Relaxed structures from a DFT study of a Si vacancy near the interface of Al2O3 on Si(001)

They can include metastable forms and reference structures, such as a clean host or a free molecule. Learned potentials proposed many of the starting structures, and made any amorphous part.

A periodic cell (Al54H4O93Si104), relaxed in r2SCAN:
255
Lattice="10.8885 0 0 0 10.8885 0 0.0498 0.3116 31.9149" pbc="T T T"
O 1.465 4.243 0.01
O 4.047 7.083 0.099
Si 0.244 5.284 0.523
Si 5.114 5.907 0.529
Si 6.007 10.425 0.491
Si 8.364 2.568 0.554
Si 7.743 8.758 0.637
Si 10.698 0.426 0.69
Si 2.572 3.185 0.688
Si 3.049 8.245 0.699
Si 1.393 6.953 1.803
Si 6.817 6.961 1.835
Si 6.873 1.324 1.851
Si 9.578 4.149 1.877
Si 9.501 9.684 1.891
Si 1.442 1.544 1.954
Si 4.115 4.331 1.983
Si 4.316 9.668 1.994
Si 2.856 0.151 3.236
Si 5.53 2.833 3.158
Si 8.223 5.583 3.165
Si 0.051 8.305 3.177
Si 0.024 2.846 3.33
Si 2.723 5.655 3.312
Si 8.221 0.128 3.358
Si 5.554 8.26 3.37
Si 4.176 1.53 4.606
Si 1.405 4.241 4.648
Si 6.879 4.206 4.552
Si 9.58 6.947 4.569
Si 1.438 9.664 4.558
Si 9.589 1.486 4.697
Si 4.126 6.948 4.681
Si 6.898 9.63 4.713
Si 0.098 0.11 5.982
Si 5.515 0.151 5.999
Si 2.799 2.873 5.974
Si 8.219 2.881 5.993
Si 0.047 5.607 5.983
Si 5.517 5.55 5.96
Si 2.772 8.329 5.993
Si 8.27 8.274 6.022
Si 1.451 1.491 7.338
Si 4.166 4.215 7.346
Si 6.878 6.909 7.346
Si 6.88 1.507 7.371
Si 9.594 4.235 7.353
Si 1.426 6.956 7.359
Si 9.635 9.648 7.364
Si 4.142 9.676 7.356
Si 2.796 0.142 8.725
Si 8.27 0.134 8.713
Si 0.076 2.85 8.693
Si 5.513 2.869 8.725
Si 2.812 5.586 8.701
Si 8.243 5.577 8.729
Si 0.085 8.304 8.745
Si 5.521 8.298 8.694
Si 1.454 4.202 10.046
Si 4.171 1.49 10.078
Si 9.62 1.5 10.099
Si 6.896 4.212 10.089
Si 4.174 6.943 10.082
Si 9.603 6.944 10.094
Si 6.902 9.649 10.061
Si 1.427 9.686 10.101
Si 5.577 0.152 11.415
Si 2.792 2.829 11.425
Si 0.082 5.546 11.401
Si 5.576 5.602 11.447
Si 2.804 8.321 11.423
Si 0.075 0.148 11.501
Si 8.231 2.837 11.463
Si 8.251 8.309 11.466
Si 4.231 4.16 12.715
Si 1.423 6.931 12.732
Si 4.201 9.699 12.738
Si 9.614 4.2 12.787
Si 1.453 1.506 12.868
Si 6.918 1.455 12.874
Si 6.934 6.948 12.873
Si 9.554 9.694 12.871
Si 2.869 5.553 13.958
Si 0.05 8.271 14.12
Si 5.547 8.399 14.135
Si 2.916 0.158 14.16
Si 5.539 2.835 14.18
Si 0.025 2.854 14.207
Si 8.331 5.551 14.224
Si 8.244 0.151 14.372
Si 1.543 4.241 15.329
Si 4.211 6.895 15.295
Si 1.494 9.634 15.35
Si 6.961 4.122 15.539
Si 4.126 1.598 15.636
Si 9.595 7.011 15.641
Si 6.763 9.681 15.732
Si 9.721 1.48 15.774
Si 2.146 2.398 16.614
Si 0.478 5.819 16.62
Si 5.754 5.777 16.628
Si 2.732 8.111 16.597
Si 0.196 10.752 16.89
Si 7.919 8.078 17.05
Si 5.587 0.452 17.095
Si 8.067 2.635 17.078
H 10.047 9.73 17.206
O 6.863 6.822 17.303
O 1.605 6.979 17.332
O 6.988 1.351 17.547
H 4.951 5.204 17.723
O 3.588 8.802 17.781
O 0.268 5.141 18.111
O 2.208 2.763 18.293
O 1.033 10.772 18.333
O 8.353 3.248 18.533
O 8.368 8.697 18.462
O 5.172 0.369 18.744
Al 1.641 1.274 19.11
Al 1.307 6.421 19.144
Al 0.816 3.888 19.303
Al 7.023 0.884 19.416
Al 3.875 8.357 19.414
O 8.794 0.553 19.603
O 5.51 7.662 19.595
O 0.286 2.232 19.691
O 2.258 4.978 19.68
O 5.236 4.838 19.808
O 7.905 5.497 19.866
O 2.235 7.808 19.878
Al 6.281 6.155 20.045
O 10.75 7.171 19.984
Al 8.619 9.572 19.97
Al 7.656 3.682 20.169
O 6.503 2.3 20.293
Al 4.409 0.245 20.423
O 6.892 10.257 20.438
O 2.748 0.953 20.458
Al 3.746 4.539 20.547
O 10.656 4.74 20.503
Al 9.833 1.563 20.609
Al 9.428 6.085 20.583
Al 0.765 8.574 20.612
O 4.309 9.433 20.714
O 10.243 9.613 20.756
Al 6.109 8.714 20.998
O 8.02 8.17 21.088
O 8.986 2.986 21.234
O 3.989 3.055 21.514
O 6.131 6.62 21.794
O 5.141 0.776 21.943
O 10.616 0.907 22.039
Al 2.605 1.994 21.951
Al 5.755 2.528 22.046
O 6.876 4.042 22.041
O 3.409 5.582 22.017
O 1.424 3.363 22.104
Al 10.534 4.319 22.225
O 1.369 9.227 22.17
O 9.074 5.59 22.29
Al 10.553 10.043 22.538
Al 4.69 6.496 22.77
Al 8.229 8.378 22.844
O 6.163 9.145 22.77
Al 6.642 10.925 22.831
O 7.31 1.656 22.93
Al 2.18 4.729 22.95
Al 8.288 3.089 22.975
O 0.709 5.646 23.052
Al 7.244 5.553 23.074
O 10.019 8.283 23.149
O 8.372 10.18 23.177
O 2.046 1.092 23.346
O 3.969 7.952 23.322
O 10.061 3.09 23.516
Al 2.44 8.774 23.459
Al 0.269 1.658 23.672
O 5.227 2.761 23.911
O 5.48 5.569 24.003
Al 10.892 6.99 23.984
O 7.657 7.132 23.957
O 7.926 4.311 24.315
Al 4.992 9.221 24.265
O 10.645 10.828 24.269
O 2.927 4.089 24.381
O 5.786 10.852 24.505
O 1.45 7.871 24.617
O 3.236 9.903 24.589
Al 4.694 4.216 24.688
Al 9.01 10.49 24.825
Al 5.102 1.453 25.048
Al 2.206 0.487 25.098
O 1.006 1.999 25.416
O 10.222 6.144 25.368
Al 8.831 5.047 25.596
Al 7.352 7.664 25.634
O 3.472 1.623 25.698
O 5.672 8.299 25.653
O 8.483 9.052 25.69
Al 2.279 3.176 25.87
O 8.521 0.631 26.174
Al 1.931 8.398 26.275
O 7.687 6.091 26.444
O 1.46 10.199 26.413
O 5.874 2.06 26.535
O 4.424 4.342 26.465
O 1.813 4.931 26.506
O 9.835 4.212 26.821
O 3.424 7.442 26.779
Al 0.24 5.71 26.931
Al 3.342 5.7 27.076
Al 7.324 1.38 27.177
O 0.739 7.491 27.217
Al 5.161 8.109 27.427
Al 8.19 9.743 27.367
Al 4.69 2.857 27.654
O 7.222 8.277 27.695
Al 0.396 10.86 27.709
O 2.693 2.905 27.752
O 9.916 9.715 27.925
Al 9.649 2.963 28.011
O 7.938 2.633 28.199
Al 7.583 6.572 28.176
O 7.015 10.883 28.197
O 10.588 1.5 28.342
O 5.618 6.529 28.255
O 4.653 9.416 28.394
O 9.399 6.869 28.549
Al 10.587 8.128 28.509
O 4.404 1.342 28.745
O 0.495 5.197 28.686
Al 2.675 1.529 28.946
O 5.564 3.766 28.942
O 3.28 5.277 28.858
O 1.776 10.923 28.911
Al 1.882 4.178 28.95
Al 5.428 10.748 29.124
O 7.93 5.202 29.294
Al 4.972 5.39 29.418
Al 7.241 3.621 29.544
Al 9.784 5.387 29.634
O 9.893 3.498 29.695
O 1.625 2.658 29.921
O 0.526 8.582 29.896
Al 10.823 2.047 30.195
Al 1.392 9.93 30.37
O 5.702 10.929 30.835
O 0.391 0.409 31.037
O 5.521 5.535 31.027
O 7.526 3.149 31.162
O 10.291 6.001 31.169
H 8.22 8.699 31.167
H 3.442 2.881 31.52
O 2.636 9.592 31.467
O 9.779 1.965 31.883

A periodic cell (Al108H8O186Si207), relaxed in HSE06:
509
Lattice="10.8885 10.8885 0 -10.8885 10.8885 0 0.0498 0.3116 31.9149" pbc="T T T"
O 1.44 4.236 0.058
O -6.859 7.082 0.122
O 4.028 7.083 0.115
O 1.434 15.116 0.076
Si -2.515 2.584 0.549
Si 0.231 5.292 0.539
Si -5.783 5.915 0.541
Si 5.101 5.914 0.533
Si -4.889 10.433 0.503
Si 6.007 10.424 0.498
Si 0.227 16.173 0.549
Si -2.528 13.471 0.552
Si -0.19 0.454 0.686
Si 2.549 3.185 0.721
Si -7.857 8.241 0.715
Si 3.032 8.241 0.714
Si -3.16 8.771 0.66
Si 7.734 8.765 0.655
Si -0.198 11.345 0.693
Si 2.548 14.066 0.725
Si -4.089 6.974 1.849
Si 1.38 6.954 1.815
Si 6.799 6.97 1.841
Si 6.88 12.22 1.835
Si 1.379 17.841 1.816
Si -1.325 4.163 1.886
Si -1.396 9.705 1.895
Si 9.498 9.703 1.885
Si -4.014 12.221 1.851
Si -1.333 15.048 1.894
Si 1.422 1.55 1.984
Si 4.105 4.338 1.988
Si -6.586 9.666 1.998
Si 4.307 9.665 1.993
Si 1.423 12.435 1.991
Si 4.108 15.221 1.988
Si -2.685 5.59 3.174
Si 0.038 8.312 3.183
Si -8.045 11.036 3.244
Si 2.849 11.031 3.245
Si -5.368 13.724 3.162
Si 5.529 13.717 3.155
Si -2.689 16.482 3.176
Si 0.038 19.205 3.179
Si 0.002 2.857 3.341
Si 2.71 5.657 3.321
Si 0.003 13.743 3.347
Si 2.712 16.543 3.318
Si -5.35 8.264 3.381
Si 5.54 8.262 3.374
Si -2.677 11.026 3.366
Si 8.215 11.027 3.351
Si -4.021 4.203 4.551
Si -1.32 6.948 4.568
Si -9.465 9.666 4.561
Si 1.431 9.66 4.562
Si -6.727 12.42 4.605
Si 4.177 12.412 4.602
Si -4.028 15.101 4.554
Si -1.326 17.848 4.564
Si -1.32 1.494 4.697
Si 1.389 4.242 4.652
Si -6.778 6.949 4.685
Si 4.112 6.953 4.682
Si -4.002 9.634 4.713
Si 6.89 9.637 4.696
Si -1.315 12.381 4.707
Si 1.392 15.134 4.654
Si -2.686 2.882 5.999
Si 2.778 2.869 5.974
Si -5.383 5.545 5.954
Si 0.033 5.605 5.987
Si 5.5 5.556 5.962
Si -8.136 8.329 5.993
Si -2.631 8.271 6.018
Si 2.762 8.328 6
Si -10.808 11.007 5.976
Si -5.392 11.042 5.996
Si 0.091 10.998 5.979
Si 5.513 11.033 5.999
Si -2.688 13.779 5.994
Si 2.797 13.756 5.962
Si 0.028 16.507 5.978
Si -2.635 19.177 6.013
Si 1.426 1.49 7.339
Si 4.143 4.217 7.333
Si -4.02 6.898 7.334
Si 6.862 6.926 7.333
Si -1.261 9.642 7.35
Si -6.766 9.676 7.347
Si 1.453 12.376 7.321
Si -1.315 15.138 7.344
Si 4.16 15.093 7.334
Si -1.275 20.552 7.35
Si -1.306 4.226 7.354
Si 1.419 6.948 7.354
Si 4.143 9.67 7.355
Si -4.028 12.401 7.358
Si 6.871 12.389 7.373
Si 1.404 17.849 7.354
Si 0.062 2.847 8.712
Si -2.659 5.567 8.722
Si 2.797 5.575 8.705
Si -5.387 8.285 8.671
Si 0.08 8.299 8.73
Si 5.508 8.289 8.711
Si -8.122 11.021 8.717
Si -2.635 11.019 8.681
Si 2.802 11.031 8.713
Si 8.268 11.032 8.725
Si 0.074 13.745 8.656
Si 5.505 13.75 8.723
Si -5.401 13.761 8.705
Si -2.671 16.488 8.714
Si 2.794 16.459 8.675
Si 0.056 19.211 8.725
Si -6.73 6.913 10.046
Si -4.004 9.639 10.018
Si -6.752 12.384 10.044
Si -1.27 12.391 10.035
Si 1.434 15.091 10.029
Si -1.27 1.494 10.135
Si -3.989 4.186 10.085
Si 1.439 4.203 10.061
Si -1.289 6.931 10.065
Si 4.168 6.909 10.094
Si -9.492 9.677 10.096
Si 1.446 9.67 10.069
Si 6.89 9.662 10.057
Si 4.153 12.388 10.081
Si -4.038 15.131 10.054
Si -1.313 17.862 10.069
Si -5.356 11.026 11.347
Si -5.333 5.567 11.411
Si 0.074 5.565 11.41
Si -8.131 8.261 11.373
Si -2.651 8.292 11.41
Si 2.801 8.297 11.412
Si 0.083 11.036 11.421
Si 5.577 11.068 11.415
Si -8.103 13.711 11.428
Si 2.762 13.726 11.431
Si -2.663 13.759 11.353
Si 0.063 16.465 11.356
Si -2.637 2.859 11.507
Si 8.222 8.316 11.465
Si -10.796 11.034 11.545
Si -5.354 16.443 11.504
Si -6.732 9.635 12.63
Si -1.303 9.682 12.75
Si 4.212 9.686 12.688
Si -3.979 12.378 12.707
Si 4.201 15.056 12.722
Si -1.339 15.154 12.689
Si 1.403 17.78 12.748
Si -1.225 4.213 12.836
Si -3.95 6.894 12.795
Si 1.44 6.915 12.753
Si 1.394 12.394 12.845
Si -6.713 14.993 12.804
Si 9.549 9.674 12.87
Si -9.401 12.41 12.911
Si 6.907 12.369 12.9
Si -3.99 17.847 12.872
Si -5.367 8.328 13.978
Si 2.835 16.395 14.02
Si 2.771 5.481 14.055
Si 0.033 8.298 14.074
Si 5.531 8.426 14.144
Si -7.961 10.941 14.132
Si -2.68 11.031 14.113
Si 2.885 10.987 14.084
Si -0.118 13.788 14.099
Si 0.009 19.106 14.125
Si -2.551 5.583 14.22
Si -5.351 13.575 14.187
Si 5.515 13.77 14.214
Si -2.604 16.436 14.207
Si 0.152 2.952 14.276
Si 8.264 11.052 14.359
Si 4.112 6.959 15.249
Si -6.713 6.949 15.283
Si 1.423 15.049 15.332
Si 1.457 20.479 15.32
Si 1.425 9.67 15.352
Si -4.277 9.863 15.384
Si -6.08 11.614 15.443
Si -4.063 15.066 15.485
Si 1.673 4.147 15.629
Si -3.945 4.206 15.572
Si -1.335 7.123 15.604
Si 4.127 12.378 15.576
Si -1.522 12.501 15.57
Si -1.171 1.567 15.693
Si 6.812 9.698 15.735
Si -1.289 17.805 15.661
Si 0.411 11.489 16.384
Si 2.136 13.157 16.541
Si -5.123 5.928 16.63
Si 0.458 5.877 16.605
Si 5.664 5.87 16.587
Si 2.682 8.166 16.628
Si 2.649 18.977 16.627
Si 0.499 16.649 16.732
Si 0.17 21.711 16.788
Si -3.046 8.344 16.934
Si -2.928 18.943 17.024
Si 5.654 11.357 17.103
Si -3.125 13.65 17.123
Si 8.102 13.596 17.068
O -4.055 7.064 17.194
O -4.051 17.751 17.224
O 1.57 17.83 17.177
O 1.577 7.043 17.343
H -0.838 20.748 17.293
O 7.038 12.299 17.532
H 4.935 5.28 17.721
O 3.643 8.81 17.742
Si -6.101 12.234 17.695
O -4.394 12.626 17.718
H 0.145 11.177 17.814
H 5.043 16.28 17.8
O -7.522 8.745 17.915
O -9.7 11.179 18.001
O 0.092 5.327 18.126
O -7.43 13.031 18.169
O 2.145 13.263 18.213
O 0.376 15.896 18.197
O -2.52 8.961 18.318
O -2.438 3.293 18.527
O -2.591 14.243 18.505
O -2.414 19.508 18.451
O 5.255 11.319 18.74
Al -8.897 12.364 18.906
O -5.81 11.266 19.028
Al 1.271 6.524 19.177
Al 1.016 14.469 19.223
O 1.517 10.094 19.258
Al 1.61 11.785 19.267
Al 0.519 4.14 19.355
Al 3.838 8.41 19.405
Al 7.127 11.824 19.404
O 0.521 2.406 19.48
Al -7.178 8.19 19.493
Al -4.031 11.739 19.525
O 2.14 4.872 19.566
O -5.48 7.619 19.601
O 5.507 7.702 19.572
O -2.253 11.517 19.625
O 8.92 11.502 19.552
O 2.455 15.559 19.593
O 0.287 12.905 19.66
Al 1.088 16.842 19.7
O -5.812 15.74 19.783
O -2.961 5.582 19.88
O -0.116 7.41 19.936
Al 8.71 9.631 19.878
O 5.353 15.652 19.859
O -3.114 16.452 19.867
O 2.366 7.66 19.962
Al -2.295 9.612 19.959
Al -4.769 17.031 20.031
O 2.11 18.38 20.023
Al -4.606 6.164 20.057
Al -3.15 3.766 20.173
Al -3.235 14.615 20.17
O -0.301 17.931 20.188
O 7.026 10.226 20.323
O 6.636 13.219 20.313
Al 0.87 8.914 20.372
Al 4.466 11.203 20.391
O -4.392 13.238 20.353
Al -0.874 1.663 20.48
Al 3.602 4.518 20.523
O -4.02 10.132 20.482
O -8.254 11.814 20.498
O 2.893 12.001 20.5
O -0.304 5.025 20.577
Al -6.651 11.037 20.601
Al -1.11 12.442 20.618
Al 3.861 15.339 20.59
O 0.248 15.483 20.569
Al -1.547 6.45 20.661
O 4.382 9.505 20.667
Al -1.923 17.45 20.715
Al 0.708 19.292 20.708
O -0.588 20.482 20.699
O -6.733 9.316 20.788
O -0.737 9.746 20.807
Al 6.097 8.776 20.931
Al -4.931 8.664 21.043
O -2.703 8.042 21.053
O -2.791 19.012 21.092
O -1.76 3.057 21.188
O -1.851 13.988 21.188
O -6.97 13.933 21.507
O 4.12 13.948 21.645
O 6.084 6.636 21.776
O -4.806 6.702 21.783
O -0.183 0.953 21.937
O 5.267 11.67 21.901
Al -8.382 12.917 21.918
O 3.329 5.574 22.003
O -5.761 11.644 21.974
Al -5.167 13.424 22.044
O 3.385 16.423 22.01
O 1.349 3.402 22.096
O 1.37 9.295 22.125
O -0.288 11.874 22.06
Al 2.776 12.832 22.068
Al 5.862 13.43 22.066
O -4.031 14.956 22.052
O 6.968 14.955 22.059
Al -0.477 15.3 22.148
Al -0.433 4.438 22.238
O -1.866 16.528 22.228
O 1.361 20.075 22.18
O -1.855 5.695 22.346
O 1.502 14.042 22.414
Al -0.271 10.098 22.531
Al -0.302 20.981 22.482
Al 4.615 6.518 22.712
O 6.259 9.157 22.721
Al -2.599 8.396 22.831
O -4.776 9.156 22.773
Al 4.66 17.355 22.779
Al 8.178 8.442 22.889
Al -4.249 10.923 22.866
Al 6.68 10.957 22.862
O -3.585 12.56 22.901
Al -2.559 3.125 22.992
Al 2.122 4.737 22.969
O 7.372 12.574 22.951
Al -2.623 14.006 22.969
Al 2.155 15.572 22.989
O 0.696 16.54 23.029
Al -3.608 5.591 23.115
O 0.669 5.657 23.112
Al -3.732 16.455 23.102
O -0.89 19.191 23.127
O 3.978 8.033 23.226
O -0.848 8.342 23.2
O -2.566 10.182 23.217
O 8.403 10.235 23.156
O 2.157 11.804 23.339
O -8.844 12.019 23.34
O -6.937 7.908 23.381
Al 2.42 8.828 23.413
O -0.826 3.126 23.515
Al -8.45 8.758 23.474
Al 0.387 12.715 23.546
O -0.865 14.079 23.472
Al 0.289 1.715 23.633
O -5.672 13.668 23.902
O 5.406 5.6 23.964
Al 0.01 7.04 24.007
O -3.25 7.195 23.956
O 5.291 13.642 23.962
O 5.522 16.444 23.969
Al -0.002 17.895 23.969
O -3.249 18.029 23.956
O 10.657 10.884 24.2
O -2.929 4.343 24.346
Al -5.902 9.222 24.28
Al 4.981 9.207 24.265
O -0.206 10.882 24.253
O -2.998 15.236 24.314
O 2.898 4.099 24.384
O 2.991 15.073 24.437
O 5.754 10.846 24.47
O -5.121 10.862 24.52
O 1.481 7.882 24.586
O -7.666 9.916 24.564
O 1.433 18.768 24.628
O 3.217 9.801 24.724
Al -6.226 15.118 24.667
Al 4.756 15.109 24.71
Al -1.821 10.501 24.818
Al 9.051 10.519 24.804
Al -5.796 12.358 25.041
Al -8.694 11.394 25.08
Al 2.167 11.374 25.095
Al 5.099 12.33 25.077
O 1.058 12.974 25.306
O 1.003 2.017 25.406
O -0.654 6.201 25.403
O -0.649 17.033 25.354
Al -2.029 5.092 25.62
Al -3.518 7.713 25.637
Al 7.375 7.681 25.649
O 5.691 8.302 25.63
O 8.511 9.072 25.637
Al -2.044 15.941 25.579
O -5.206 8.327 25.675
O -2.366 9.07 25.707
O -7.424 12.522 25.682
O 3.47 12.498 25.686
Al 2.28 3.181 25.869
Al 2.338 14.074 25.857
Al 2.005 8.473 26.212
O -2.366 11.511 26.182
O 8.515 11.509 26.169
Al 1.927 19.293 26.282
O -3.193 6.133 26.44
O -9.43 10.212 26.407
O 1.443 10.256 26.431
O -6.454 15.255 26.445
O -3.169 16.992 26.442
O 1.82 4.937 26.539
O -5.013 12.964 26.524
O 4.482 15.247 26.485
O 5.876 12.921 26.565
O 1.842 15.806 26.582
O -1.028 4.249 26.833
O 3.465 7.455 26.763
O -1.042 15.113 26.809
O 3.427 18.349 26.783
Al 0.261 5.778 26.95
Al 0.249 16.605 26.925
Al 3.356 5.722 27.06
Al 3.392 16.608 27.079
O 0.811 7.553 27.197
Al -3.562 12.281 27.167
Al 7.347 12.281 27.196
O 0.731 18.386 27.215
Al 8.212 9.775 27.324
Al -5.702 8.139 27.445
Al 5.176 8.122 27.407
Al -2.679 9.783 27.36
O 7.257 8.294 27.625
Al -6.178 13.774 27.647
O -3.645 8.311 27.709
Al -10.472 10.876 27.721
Al 0.403 10.881 27.743
O -8.163 13.805 27.733
O 2.747 13.787 27.732
Al 4.723 13.763 27.683
O -0.962 9.746 27.939
O -0.96 20.625 27.893
Al -1.212 2.994 28.007
Al -1.234 13.876 28.009
Al -3.274 6.608 28.167
O -3.865 10.91 28.204
O 7.053 10.895 28.212
O -2.942 13.538 28.184
O 7.964 13.553 28.188
Al -3.286 17.482 28.17
O -0.282 1.523 28.34
O -5.254 6.555 28.259
O 5.662 6.568 28.268
O -0.278 12.424 28.337
O -6.218 9.439 28.412
O 4.697 9.44 28.369
O -1.433 6.882 28.501
Al -0.261 8.162 28.478
Al -0.303 19.042 28.5
O -1.495 17.798 28.584
O 0.529 5.243 28.697
O 0.484 16.108 28.683
O 3.315 5.297 28.835
O -6.463 12.26 28.752
O 4.429 12.251 28.781
Al 1.895 15.093 28.846
Al 1.91 4.208 28.891
O -9.09 10.958 28.913
O 1.792 10.956 28.935
Al -8.188 12.449 28.941
O -5.299 14.683 28.928
O 3.308 16.175 28.85
Al 2.699 12.444 28.954
O 5.604 14.682 28.952
Al -5.443 10.773 29.134
Al 5.456 10.761 29.129
O -2.925 5.248 29.291
O -2.942 16.106 29.284
Al 5.001 5.415 29.409
Al 4.995 16.3 29.423
Al -3.623 14.525 29.537
Al 7.284 14.551 29.54
Al -1.069 5.421 29.625
Al -1.097 16.299 29.641
O -0.972 3.528 29.685
O -1 14.404 29.693
O 1.649 2.703 29.89
O 0.523 8.627 29.885
O 1.64 13.602 29.877
O 0.528 19.534 29.866
Al -0.034 2.085 30.187
Al -0.038 12.977 30.187
Al -9.48 9.967 30.372
Al 1.393 9.96 30.384
O -5.185 10.941 30.849
O 5.715 10.913 30.842
O -10.467 11.344 31.04
O 0.409 11.346 31.047
O -5.378 16.442 31.029
O 5.522 16.45 31.036
O -0.592 6.014 31.176
H -2.682 8.704 31.195
H 8.208 8.7 31.189
O -3.361 14.055 31.16
O 7.549 14.068 31.155
O -0.593 16.891 31.183
O -8.272 9.589 31.488
O 2.611 9.594 31.494
H 3.387 13.741 31.55
H -7.491 13.75 31.552
O -1.095 1.993 31.878
O -1.104 12.884 31.89
